W₂I₃Br₃ (P6̄2m) / r2SCAN+U+rVV10 / E_f -0.42 eV per atom
LiMoCl4 (P2/c) / r2SCAN+rVV10 / E_f -1.53 eV per atom
BeCO₃ (Cc) / PBE0 / E_f -1.94 eV per atom; vs measured: BeCO3 (phase not stated): formation enthalpy = -1024 kJ/mol
MoVZn₂O₆ (R3) / r²SCAN / E_f -2.00 eV per atom
NbULiO₆ (P2₁/c) / r²SCAN / E_f -3.00 eV per atom
VNa₃O₄ (Pmn2₁) / r²SCAN / E_f -2.36 eV per atom; vs measured: VNa3O4 (cubic): formation enthalpy = -1841.4 kJ/mol, or -2.3856 eV/atom (298 K)
V₄NaO₁₀ (P2₁/m) / r2SCAN+U / E_f -2.36 eV per atom
CuLi₂As (P6₃/mmc) / r²SCAN / E_f -0.48 eV per atom
Sr₂BaCl₆ (I4/mmm) / r²SCAN / E_f -2.88 eV per atom
Rb2Pb(TeO3)2 (R-3m) / r²SCAN / E_f -1.41 eV per atom
melilite-type MgSr₂Ge₂O₇ / PBE0 / E_f -2.49 eV per atom
BiGaO3 (Pcca) / HSE06 / E_f -1.54 eV per atom